crystal, space group, case, theory, remark, surface energy γ [J m-2]
SnTa2O6, C2, (20-3) surface, r2SCAN, -, 0.35
(212)-oriented Li6Nb2O7 surface, "P-1, triclinic", -, r2SCAN, -, 0.86
(10-10)-oriented La5Ge3 surface, "P63/mcm, hexagonal", -, r2SCAN, -, 0.90
BaSrPtGaO2, P4/nmm, (001) surface, r2SCAN, -, 0.34
(103)-oriented HgZnSn2P4 surface, "I-42m, tetragonal", -, r2SCAN, -, 0.72
(351)-oriented Tb5Ag2Sb surface, "Fmmm, orthorhombic", -, r2SCAN+rVV10, -, 1.13
(210)-oriented La4MgNi surface, "F-43m, cubic", spin polarization neglected, PBEsol, -, 0.96
LiRh4In5, P4/m, (210) surface, r2SCAN+rVV10, -, 1.32
(210)-oriented Ti2MnFe surface, "Fm-3m, cubic", -, r2SCAN, -, 2.07
La2NiN, Cmcm, "(111) surface, no spin", r2SCAN, -, 0.74
Ti5Si3N, P63/mcm, (10-10) surface, r2SCAN, -, 2.27
LiBa3SiTe4I3, P63, (10-10) surface, r2SCAN, -, 0.23
(112)-oriented CaReO4 surface, "I41/a, tetragonal", -, r2SCAN, -, 0.68
(100)-oriented SrIrSi4 surface, "Pmma, orthorhombic", -, PBEsol, -, 0.62
(20-1)-oriented Gd7GaNbV7O32 surface, "Cm, monoclinic", -, r2SCAN, -, 0.63
CrIn2SnAs4, I-42m, (110) surface, r2SCAN+rVV10, -, 0.73
(110)-oriented Mo2GeB2 surface, "P4/mbm, tetragonal", -, r2SCAN, -, 1.42
(023)-oriented KCuTiSe2S surface, "Cmcm, orthorhombic", -, r2SCAN, perhaps lowered by a distortion, 0.35
PdPtHg2, Cmcm, (010) surface, r2SCAN, -, 0.70
(100)-oriented dichromium phosphide surface, "P21/m, monoclinic", -, r2SCAN, -, 1.20
MnSc2Mo2O12, Pbcn, (100) surface, r2SCAN, -, 0.39
(100)-oriented Cs2NdCl5 surface, "Pnma, orthorhombic", -, r2SCAN+rVV10, -, 0.21
(001)-oriented V8Si8As7Te surface, "P4mm, tetragonal", -, r2SCAN, -, 0.80
Zr3WOs3, R-3, (11-20) surface, r2SCAN, -, 2.44